Calculated properties

1. amorphous WO3 with 4.1 OH per nm² (a model of tungsten's native oxide) versus methylated amorphous SiO2 (a model of SiOCH), with 2.8 Si-CH3 and 1.4 OH per nm², initial uptake of bis(ethylcyclopentadienyl)ruthenium after the inhibitor (dimethylamino)trimethylsilane (100 Pa; a layer with a one-molecule gap in each cell wherever it stays, which leaves SiOCH with none), precursor at 10 Pa: transition-state theory on rev-vdW-DF2//r²SCAN+rVV10 (no better than guessing on published processes) (remark: this method missed its lab check on sticking probabilities; first steps on ideal surfaces, not a film's selectivity; one patch of a glass that a learned potential made; the slab may have a lower form; this approach missed its lab check on selectivity; uptake on SiOCH may be too high; uptake on oxidised W may be too low) base-10 logarithm of the oxidized-W-to-SiOCH uptake rate ratio at 250 °C -8.2